Computed values

With r²SCAN, we obtain for Mg2Co3Zn (R-3m, rhombohedral) an absorptive part of the interband relative permittivity at 0.5 eV of 54, an absorptive part of the interband relative permittivity at 0.75 eV of 57, an absorptive part of the interband relative permittivity at 1 eV of 42, an absorptive part of the interband relative permittivity at 1.25 eV of 24, an absorptive part of the interband relative permittivity at 1.5 eV of 18 and an absorptive part of the interband relative permittivity at 2 eV of 17.

With r²SCAN, we obtain for La2Ni4PtGe3 (P-4m2) an absorptive part of the interband relative permittivity at 3 eV of 9.6 and an absorptive part of the interband relative permittivity at 5 eV of 8.0.

With r²SCAN, we obtain for Pd2Al (Pnma, orthorhombic) an absorptive part of the interband relative permittivity at 3 eV of 9.7 and an absorptive part of the interband relative permittivity at 5 eV of 5.9.

Calculations on Mg5Ni3 (C2/c, monoclinic) with r²SCAN yield an absorptive part of the interband relative permittivity at 3 eV of 12 and an absorptive part of the interband relative permittivity at 5 eV of 3.4.